First-principles data

| formula | symmetry | theory | real part of the dielectric function at 633 nm | imaginary permittivity ε″ at 633 nm |
|---|---|---|---|---|
| Sc2Nb3Si3 | Amm2 | r²SCAN | 3.3 | 23 |
| Cu3As | I-43d | r²SCAN | -2.4 | 20 |
| Mg5Pt4Ge | P4/mmm | r²SCAN | -19 | 15 |
| Y2ZrIn3 | P4/mmm | r²SCAN | 3.7 | 19 |
| CrFeAl | I4mm | r²SCAN | 9.3 | 26 |
| Y3Pd4Zn7 | C2/m | r²SCAN | -12 | 16 |
| TaMo3Se2S6 | Pmm2 | r2SCAN+rVV10 | 15 | 3.7 |
| NaPd6Si4 | P-6m2 | r²SCAN | -1.6 | 14 |